First-principles data

Compound & Symmetry & System & Theory & Remark & Result \\
\hline
rocksalt tantalum carbide & - & - & r2SCAN & - & density of states within about 0.4 eV of the Fermi energy 0.303 states/eV per atom \\
Bi2 Ca1 O8 Ru1 & P2/m, #10 & - & PBEsol & - & density of states within about 0.4 eV of the Fermi energy 0.440 states/eV per atom \\
Co3 Ni4 Pd1 & Pm, #6 & Rh on the Co site (next to 6 Co, 5 Ni and 1 Pd), 1-in-12 replacement & PBEsol & - & density of states within about 0.4 eV of the Fermi energy 1.228 states/eV per atom; DOS spin polarization near E$_{F}$ -65.84 %; total spin moment m$_{s}$ of the cell 31.87 μ_B; largest local magnetic moment (spin contribution) 1.817 μ_B \\
Mg3 Pd4 Sb1 & R$\bar{3}$m, #166 & Ga on the Sb site, 1-in-4 replacement & r2SCAN & - & density of states within about 0.4 eV of the Fermi energy 0.316 states/eV per atom \\
hexagonal Ni$_{3}$In & - & Zr on the In site, 1-in-6 replacement & PBEsol & - & density of states within about 0.4 eV of the Fermi energy 1.148 states/eV per atom; DOS spin polarization near E$_{F}$ -8.79 %; largest local magnetic moment (spin contribution) 0.096 μ_B \\
Ag1 Al9 Cu1 Pt1 & P4mm, #99 & neutral C interstitial, cell size N$_{atoms}$ = 48 & PBEsol & - & density of states within about 0.4 eV of the Fermi energy 0.312 states/eV per atom \\
Cu1 Pt9 Zn2 & P4/mmm, #123 & - & rev-vdW-DF2 & - & density of states within about 0.4 eV of the Fermi energy 0.781 states/eV per atom \\
TaRhCu2Ni2 & Imm2 & - & optB88-vdW & - & density of states within about 0.4 eV of the Fermi energy 0.770 states/eV per atom \\
Co1 Hf3 Ta1 Zr1 & Imm2, #44 & - & HSE06 & - & density of states within about 0.4 eV of the Fermi energy 0.749 states/eV per atom; DOS spin polarization near E$_{F}$ -0.89 %; largest local magnetic moment (spin contribution) 1.657 μ_B \\
Ga2 Ru1 Sc4 Zn1 & R$\bar{3}$m, #166 & Au on the Ru site, 1-in-4 replacement & LDA & - & density of states within about 0.4 eV of the Fermi energy 0.529 states/eV per atom \\
C1 Mo5 N7 Nb3 & Pm, #6 & neutral Mo-site vacancy (site 1 of 5), cell size N$_{atoms}$ = 32 & r2SCAN & - & density of states within about 0.4 eV of the Fermi energy 0.378 states/eV per atom \\
Al2 C2 Cr1 Zr3 & P3m1, #156 & neutral Zr-site vacancy (site 2 of 3), cell size N$_{atoms}$ = 32 & HISS & - & density of states within about 0.4 eV of the Fermi energy 0.304 states/eV per atom; DOS spin polarization near E$_{F}$ -6.50 %; total spin moment m$_{s}$ of the cell 11.08 μ_B; largest local magnetic moment (spin contribution) 2.848 μ_B \\
La5Pd2Al & Fmmm & Ge substituting for Al, 1 in 4 & HSE12s & - & density of states within about 0.4 eV of the Fermi energy 0.944 states/eV per atom \\
Ti8Pb3SiN4 & R-3m & - & HISS & - & density of states within about 0.4 eV of the Fermi energy 0.443 states/eV per atom; enthalpy of mixing ΔH$_{mix}$ from the R$\bar{3}$m end members Ti$_{2}$PbN and Ti$_{2}$SiN 39.32 meV atom⁻¹ \\
Cu3In & C2/m & Ga substituting for In, 1 in 8 & LDA & - & density of states within about 0.4 eV of the Fermi energy 0.275 states/eV per atom \\
In2SnGeTe4 & P2/m & - & HSE12s+SOC & - & density of states within about 0.4 eV of the Fermi energy 0.344 states/eV per atom \\
CaRhAl5 & P4/mmm & Pb substituting for Al (12-fold site), 1 in 20 & HSEsol & - & density of states within about 0.4 eV of the Fermi energy 0.266 states/eV per atom \\
CuAl2-type Ta2Ni & I4/mcm & Na substituting for Ta, 1 in 16 & r2SCAN & - & density of states within about 0.4 eV of the Fermi energy 0.857 states/eV per atom \\
Ti2SiAs3 & P-4m2 & neutral As-on-Si antisite, 48-atom cell & PBEsol & - & density of states within about 0.4 eV of the Fermi energy 0.337 states/eV per atom \\
Al4 W1 & P1, #1 & Fe on the Al site (site 5 of 7), 1-in-24 replacement & vdW-DF-C09 & - & density of states within about 0.4 eV of the Fermi energy 0.385 states/eV per atom; DOS spin polarization near E$_{F}$ -4.26 %; total spin moment m$_{s}$ of the cell 2.827 μ_B; largest local magnetic moment (spin contribution) 2.349 μ_B \\
La5Cu2Bi & I4/mcm & Sb substituting for Bi, 1 in 4 & HSE06 & - & density of states within about 0.4 eV of the Fermi energy 0.890 states/eV per atom \\
Cs1 Cu1 F3 & I4/mcm, #140 & neutral F-site vacancy (6-fold site), cell size N$_{atoms}$ = 30 & r2SCAN+SOC & - & density of states within about 0.4 eV of the Fermi energy 0.250 states/eV per atom \\
Co3 Pt1 Sn2 U4 & Amm2, #38 & - & PBEsol & - & density of states within about 0.4 eV of the Fermi energy 2.123 states/eV per atom; DOS spin polarization near E$_{F}$ 48.69 %; largest local magnetic moment (spin contribution) 1.140 μ_B \\
Ag1 Al1 & P3m1, #156 & - & MGGAC & - & density of states within about 0.4 eV of the Fermi energy 0.270 states/eV per atom \\
nickel chromite & I4$_{1}$/amd, #141 & Al on the Ni site, 1-in-4 replacement & BEEF-vdW & doubtful: the cells may be in different spin or electronic states, so their differences needn't come from the stated change & density of states within about 0.4 eV of the Fermi energy 0.464 states/eV per atom; DOS spin polarization near E$_{F}$ 53.11 %; total spin moment m$_{s}$ of the cell 20.53 μ_B; largest local magnetic moment (spin contribution) 2.780 μ_B \\
Cu2 Ga2 Sc1 Y1 & P$\bar{3}$m1, #164 & Pb on the Ga site, 1-in-12 replacement & LDA & - & density of states within about 0.4 eV of the Fermi energy 0.578 states/eV per atom \\
Cu1 Ru6 Ta5 & Immm, #71 & - & vdW-DF2 & - & density of states within about 0.4 eV of the Fermi energy 0.760 states/eV per atom \\
D019 Ti$_{3}$In & P6$_{3}$/mmc, #194 & Sn on the In site, 1-in-6 replacement & PBEsol & - & density of states within about 0.4 eV of the Fermi energy 1.189 states/eV per atom \\
Bi1 Hf1 Ti1 & Pnma, #62 & - & HISS & - & density of states within about 0.4 eV of the Fermi energy 0.445 states/eV per atom \\
Ru7 Si6 Zr4 & Im$\bar{3}$m, #229 & Ta on the Zr site, 1-in-8 replacement & r2SCAN+SOC & - & density of states within about 0.4 eV of the Fermi energy 0.592 states/eV per atom \\
P1 Ru1 Sr1 & P4/nmm, #129 & neutral Sr-site vacancy, cell size N$_{atoms}$ = 24 & HSEsol & - & density of states within about 0.4 eV of the Fermi energy 0.408 states/eV per atom \\
Hf2 S4 Se2 Ta1 & P$\bar{1}$, #2 & Cl on the Se site, 1-in-8 replacement & rVV10 & doubtful: the cell isn't fully relaxed & density of states within about 0.4 eV of the Fermi energy 0.315 states/eV per atom \\